Simulation summary

tetragonal CTa (space group I4/mmm, #139) by PBEsol -> ρλ product along [001] 7.012 10⁻¹⁶ Ω m²
tetragonal AlIn (space group P4/mmm, #123) by PBE -> ρλ product along [001] 5.117 10⁻¹⁶ Ω m²
rhombohedral AgMg (space group R3̄m, #166) by PBE -> ρλ product along [001] 9.496 10⁻¹⁶ Ω m²
tetragonal IrPt (space group P4/mmm, #123) by PW91 -> ρλ product along [001] 3.658 10⁻¹⁶ Ω m²
TcNi (space group P4/mmm) by PBE -> ρλ product along [001] 4.767 10⁻¹⁶ Ω m²
tetragonal CuIr (space group P4/mmm, #123) by PBE -> ρλ product along [001] 5.904 10⁻¹⁶ Ω m²
tetragonal CuRh (space group P4/mmm, #123) by PBE -> ρλ product along [001] 5.593 10⁻¹⁶ Ω m²
rhombohedral CuZn (space group R3̄m, #166) by PBEsol -> ρλ product along [001] 7.084 10⁻¹⁶ Ω m²
IrPd (space group P4/mmm) by r2SCAN -> ρλ product along [001] 4.840 10⁻¹⁶ Ω m²
rhombohedral C₃MoW₂ (space group R32, #155) by PBE -> ρλ product along [001] 36.55 10⁻¹⁶ Ω m², mixing energy relative to WC and MoC in the P6̄m2 structure -0.601 meV per atom
rhombohedral Li (space group R3̄m, #166) by WC -> ρλ product along [001] 9.403 10⁻¹⁶ Ω m²
rhombohedral Be₅Zr (space group R32, #155) by PBE -> ρλ product along [001] 21.95 10⁻¹⁶ Ω m²